crystal & space group & method & result \\
\hline
V$_4$Co$_5$Pd & Cm, no. 8 & PET-OMat-S (machine-learned potential) & Hill shear modulus 61.64 GPa; Young's modulus E in the Hill approximation 167.4 GPa; largest normal-mode wavenumber at the simulation cell's Brillouin-zone center 298.2 1/cm; E$_{mix}$ (ref. V$_2$Co$_3$ and V$_2$Pd$_3$, both Cmcm) 35.48 meV per atom; ν$_H$ 0.358; longitudinal sound velocity v$_l$ (polycrystalline) 5.774 km s⁻¹ \\
CaZnSe$_2$ & Cmmm, no. 65 & PET-OMAD-S (machine-learned potential) & ΔH$_f$ -1.12 eV per atom \\